crystal  symmetry  system  functional  remark  result
Ba$_{2}$LaCo$_{2}$TaO$_{8}$  P4/mmm  -  PBEsol+DMFT  -  largest lasting moment of a d shell in the paramagnet 2.847 μB; largest instantaneous moment of a d shell 2.884 μB
ordered Rb$_{0.8}$K$_{0.2}$F  I4/m  -  SevenNet-0 (machine-learned potential)  -  elastic constant C44 12.18 GPa; Poisson's ratio (Hill average) 0.290; longitudinal speed of sound in a polycrystal 3.551 km/s; transverse speed of sound in a polycrystal 1.931 km/s; elastic Debye temperature 226.0 K
CrWCN  P3m1  S-for-N substitution (SN), on 1 of 9 sublattice sites  rMS-RPBEl  -  density of states within about 0.4 eV of the Fermi level 0.534 states/eV per atom
RuAl$_{2}$  I4/mmm  Hg-for-Al substitution (HgAl), on 1 of 18 sublattice sites  HSE06  doubtful: it includes the strain energy of another functional's geometry  substitution energy 2.73 eV
VRuTe$_{3}$  R$\bar{3}$  -  HISS  -  magnetic moment 0.46 μB per atom
TiMo$_{5}$PtAl  Pmm2  neutral Mo on the Pt site (MoPt), 32-atom host supercell, chemical potentials taken from the elemental phases  HSE06  doubtful: it includes the strain energy of another functional's geometry  formation energy 1.12 eV
ZrIrAs  Imm2  -  PBEsol  -  density of states within about 0.4 eV of the Fermi level 0.438 states/eV per atom
W$_{4}$Mo$_{5}$  I4/mmm  -  PET-OMAD-S (machine-learned potential)  -  bulk modulus 276 GPa
SrRuOsO$_{6}$  P312  (11$\bar{2}$0) facet, 5.3 Å thick film  HSE06  -  ionization energy 5.04 eV
Mg2TiAu3  P4/mmm  (101) surface, 12.1 Å film  PBEsol  -  magnetic moment 0.16 μB per atom
Cs4Sn2BrCl3I4  C2/m  -  B1WC  -  calculated band gap 2.17 eV
NbRu$_{2}$Al  Fm$\bar{3}$m  Au-for-Nb substitution (AuNb), on 1 of 8 sublattice sites  MS0  -  density of states within about 0.4 eV of the Fermi level 0.250 states/eV per atom
LaTaGe  P4/nmm  (100) facet, 4.0 Å thick film  HSE06  doubtful: it includes the strain energy of another functional's geometry  surface energy 1.57 J/m²
Cu (copper)  -  As on a lattice site (AsCu), on 1 of 27 sublattice sites  r2SCAN+SOC  doubtful  density of states within about 0.4 eV of the Fermi level 0.308 states/eV per atom
Sr$_{6}$CuAg$_{5}$Zn$_{6}$  P$\bar{6}$2m  -  HSE06  doubtful: it includes the strain energy of another functional's geometry  energy of mixing from SrAgZn and SrCuZn in the P-62m structure -1.915 meV/atom
Nb$_{6}$Mo$_{5}$Ge  Immm  -  HSE06  -  calculated band gap 0.00 eV
Ru$_{2}$AlP  Cmcm  (100) facet, 7.7 Å thick film  HSE06  -  work function 4.30 eV
La$_{3}$As$_{2}$S  Immm  (010) facet, 9.0 Å thick film  r²SCAN  -  work function 2.81 eV
Ga7AlAs2Sb6  Pm  neutral Sb vacancy (site 2 of 6), 32-atom cell  r²SCAN  -  mean outward shift of the defect site's first shell of neighbours -0.312 Å; largest shift of a host atom 0.990 Å
Sr2PoS  P4/mmm  -  r²SCAN  -  bulk modulus 38 GPa
Cu$_{2}$ZnSnS$_{4}$ (CZTS)  I$\bar{4}$2m  P-for-Cu substitution (PCu), on 1 of 8 sublattice sites  PBEsol  -  calculated gap between filled and empty levels 0.041 eV
LaAg$_{3}$Al$_{2}$  P6/mmm  Pb-for-Al substitution (PbAl), on 1 of 12 sublattice sites  HSE12  -  density of states within about 0.4 eV of the Fermi level 0.426 states/eV per atom
Ti2VSi6  C222  -  PBEsol  -  density of states within about 0.2 eV of the Fermi level 0.342 states/eV per atom; shear modulus (Hill average) 140.4 GPa; Young's modulus (Hill average) 327.9 GPa; Poisson's ratio (Hill average) 0.168; longitudinal speed of sound in a polycrystal 8.982 km/s; transverse speed of sound in a polycrystal 5.673 km/s
VCr  Fd$\bar{3}$m  (111) facet, 16.6 Å thick film  HSE06  doubtful: it includes the strain energy of another functional's geometry  surface energy 3.34 J/m²